First-principles data

compound	system	functional	remark	potential step (top vacuum minus bottom vacuum) [mV]
a bilayer of GaSe-type Ga2SSe (Se-Ga-Ga-S from the bottom) on ZrS2 in AbC AccA stacking	sites lettered from the bottom, anions in capitals, strained to a common lattice	HSE06-D3(BJ) on r2SCAN+rVV10 geometries	not checked against measurements	-178.0
bilayer of HfSSe (Se-Hf-S from the bottom) on GaSe midway between AbbA BaC and AbbA CbA stacking	site letters run upward, cations lowercase and anions uppercase, layers constrained to equal in-plane lattice constants	optB86b-vdW	not checked against measurements	-13.0
bilayer of GaSe-type Ga2SSe (Se-Ga-Ga-S from the bottom) on GaS midway between AbbA BaaB and AbbA CbbC stacking	site letters run upward, cations lowercase and anions uppercase, layers constrained to equal in-plane lattice constants	HSE06-D3(BJ) on r2SCAN+rVV10 geometries	not checked against measurements	-215.7
antiparallel bilayer of H-WTe2 on HfS2 midway between AbC AcA and AbC BaB stacking	site letters run upward, cations lowercase and anions uppercase, layers constrained to equal in-plane lattice constants	optB86b-vdW	not checked against measurements; rough, as the gap is nearly or fully closed	463.9